Calculated properties

| formula | space group | system | functional | remark | formation enthalpy [eV] |
|---|---|---|---|---|---|
| SrBiAs | Cmcm | neutral As-on-Bi antisite, 30-atom cell, from the pure elements | DFT (LDA) | doubtful: it includes the strain energy of another functional's geometry | 0.2 |
| Hf₂ZrTi₂S₁₀ (hafnium zirconium titanium sulfide) | P-3m1, No. 164 | neutral sulfur vacancy (V_S) (site 3 of 5), 45-atom cell, from the pure elements | DFT (LDA) | doubtful: it includes the strain energy of another functional's geometry | 4.0 |
| intermetallic Au₃Ag | Cmmm, No. 65 | neutral silver vacancy (V_Ag), 32-atom cell, Au-rich | r²SCAN+SOC | doubtful: it includes the strain energy of another functional's geometry | 0.5 |
| intermetallic Ca₂RhIr₃Sn₄ | P-4m2, No. 115 | neutral tin vacancy (V_Sn) (site 2 of 3), 30-atom cell, from the pure elements | SG4 | doubtful: it includes the strain energy of another functional's geometry | 3.0 |
| RbSnCl₂I | P-1, No. 2 | neutral rubidium interstitial (Rbᵢ), 30-atom cell, from the pure elements | DFT-r2SCAN | - | -0.6 |
| intermetallic BaPtAl₆ | P4/mmm, No. 123 | neutral antisite platinum on the aluminum sublattice (Pt_Al) (5-fold site), 32-atom cell, from the pure elements | MS1 | doubtful: it includes the strain energy of another functional's geometry | -1.8 |
| intermetallic CaGa₃Al | I4mm, No. 107 | neutral aluminum vacancy (V_Al), 25-atom cell, from the pure elements | DFT-HSE06 | doubtful: it includes the strain energy of another functional's geometry | 0.5 |
| Ta3W3C2N4 | P3m1 | neutral N vacancy (site 1 of 4), 48-atom cell, from the pure elements | DFT-HSE06 | doubtful: it includes the strain energy of another functional's geometry | 4.0 |
| TaWS₂Se₂ | P3m1, No. 156 | neutral antisite selenium on the tungsten sublattice (Se_W), 24-atom cell, from the pure elements | DFT (LDA) | doubtful: it includes the strain energy of another functional's geometry | 4.6 |
| Zr₂Ta₂MoC₅ (zirconium tantalum molybdenum carbide) | C2/m, No. 12 | neutral carbon vacancy (V_C) (next to 3 Mo and 3 Zr), 30-atom cell, from the pure elements | DFT-PBEsol | - | -0.2 |
| Sn₂SSe | R3m, No. 160 | neutral sulfur vacancy (V_S), 28-atom cell, from the pure elements | r²SCAN+rVV10 | - | 2.4 |
| Zr₂Te (zirconium telluride) | C2/m, No. 12 | neutral zirconium vacancy (V_Zr) (next to 5 Te and 8 Zr), 36-atom cell, Zr-rich | DFT-HSE06 | doubtful: it includes the strain energy of another functional's geometry | 1.6 |
| CaLa₂Cu₄Si₄ (calcium lanthanum copper silicide) | Immm, No. 71 | neutral antisite copper on the silicon sublattice (Cu_Si) (3-fold site), 33-atom cell, from the pure elements | N12 | doubtful: it includes the strain energy of another functional's geometry | 1.5 |
| BaPtIn3 | P4/nmm | neutral In interstitial, 30-atom cell, from the pure elements | DFT-PBEsol | - | 1.1 |
| MgMoO₄ (magnesium molybdenum oxide) | Cmcm, No. 63 | neutral molybdenum vacancy (V_Mo), 36-atom cell, from the pure elements | DFT-HSE06 | - | 11.7 |
| Cd₃ZnS₂Te₂ | P3m1, No. 156 | neutral zinc vacancy (V_Zn), 32-atom cell, from the pure elements | r²SCAN+rVV10 | - | 2.8 |